Q: What does r2SCAN give for BaPtTaO6 [No. 149]?
A: The maximum ρλ over the transport axes is 832 ×10⁻¹⁶ Ω m² and the degree of transport spin polarisation is -99 %.

Q: What does r2SCAN give for Ba2In2Sn7 [No. 12]?
A: The mean Bader basin volume V_Bader of Ba is 29.3 Å^3, the mean Bader basin volume V_Bader of In is 31.7 Å^3 and the mean Bader basin volume V_Bader of Sn is 33.8 Å^3.

Task: estimate the r2SCAN+U result for KUO(PO4) [No. 15].
Answer: average volume per atom 15.7 Å^3/atom

Task: estimate the r2SCAN+rVV10 result for SrInSe2 [P1].
Answer: ΔE(VB1–VB2) 0.46 eV